Computed values

Formula & Theory & Remark & Electronic energy change of the reaction, ΔE [eV] & Reaction free energy ΔG(T = 200 °C, pi = 1 bar for each gas) [eV] & Reaction free energy ΔG(T = 300 °C, pi = 1 bar for each gas) [eV] & Reaction free energy ΔG(T = 400 °C, pi = 1 bar for each gas) [eV] \\
\hline
overall reaction MoF₆(g) + (3/2) N₂H₄(g) = Mo(s) + (3/2) N₂(g) + 6 HF(g) & r²SCAN+rVV10//rev-vdW-DF2 & this method missed its lab check, putting depositions too far uphill & 1.45 & -2.26 & -2.95 & -3.66 \\